Calculated properties

## Ti₉Hg₃CN₂ in P3̄m1, No. 164
MACE-MPA-0 (machine-learned potential) results
min. optical phonon freq. at Γ (imag. as negative): 73.00 1/cm

## PtNi₅ in P6̄2m, No. 189
MS-B86bl results
density of electronic states g(E) within roughly 0.2 eV on either side of the Fermi level: 1.133 states/eV per atom
near-E_F spin polarization: -71.81 %
highest spin moment of any atom: 0.781 μ_B

## TaNb2Ru8Co in Cm
r²SCAN results
length of lattice vector a: 9.428 Å
lattice parameter b: 5.450 Å
unit-cell edge length c: 6.667 Å
ρ: 11.96 g/cm3
average nearest-neighbor distance ⟨d_NN⟩: 2.697 Å
cell angle beta (conventional cell): 90.11 degrees

## ZrSi₃S₈ in P2/m, No. 10
LDA results
remark: doubtful: it includes the strain energy of another functional's geometry
ΔE relative to the P3̄m1 configuration: -29.23 meV per atom